Simulation summary

compound; space group; functional; result
HfNi6Ge4; P-6m2; r2SCAN meta-GGA; V/N 13 Å³/atom
Ba7Sb4O; C2/m; r²SCAN+rVV10; "O 2p electron count per atom (filled states) 5.3; centre of gravity of the occupied O 2p states with respect to the top of the valence band -2.20 eV"
AgHfSi2O7; C2; r2SCAN meta-GGA; "pressure coefficient of the band gap dE_g/dP 12.3 meV/GPa; calculated hydrostatic deformation potential of the gap (dE_g/dlnV) -1.95 eV; calculated slope of the minimum direct gap vs. ln(V/V0) -1.82 eV; volume dependence of the magnetic moment, ∂ln m/∂ln V -0.13; bulk modulus 159 GPa"
CuAg6Au5; Immm; r2SCAN meta-GGA; formation energy from the elements 0.0 eV per atom
C2H4Cl2Pt; P-1; r²SCAN+rVV10; electron effective mass m* 2.10 m₀
CsRbCa2As2; P4mm; r²SCAN+SOC; electronic band gap at the r2SCAN+SOC level 1.84 eV
Mg2V3O8; P6_3mc; r²SCAN+U; "elastic modulus c11 304 GPa; elastic modulus c12 117 GPa; elastic modulus c13 92.6 GPa; elastic modulus c33 198 GPa; elastic modulus c44 50.2 GPa"
Zr4V2In3C3; C2/c; r2SCAN meta-GGA; "distance between the nearest vanadium and carbon atoms 2.07 Å; distance between the nearest zirconium and carbon atoms 2.27 Å; shortest In–In distance 2.98 Å"
ZrTiSbAs; P-6m2; r2SCAN meta-GGA; "average net Bader charge per Zr atom 1.54 e; average net Bader charge per Ti atom 1.37 e; average net Bader charge per Sb atom -1.22 e; average net Bader charge per As atom -1.70 e"
K2Na2CeO4; C2/m; r2SCAN meta-GGA; V/N 18 Å³/atom
Ba2AuGa5; Cmcm; r2SCAN meta-GGA; "shortest Ga–Ga distance 2.50 Å; distance between the nearest gold and gallium atoms 2.62 Å; distance between the nearest barium and gallium atoms 3.46 Å"
LiPaTiSe4; Imma; r²SCAN+rVV10; "Pa 6d electron count per atom (filled states) 2.6; Pa 5f electron count per atom (filled states) 1.7; normalized first moment of the occupied Pa 5f projected density of states about EF -1.79 eV; Ti 3d electron count per atom (filled states) 2.7; normalized first moment of the occupied Ti 3d projected density of states about EF -2.03 eV; Se 4p electron count per atom (filled states) 4.6"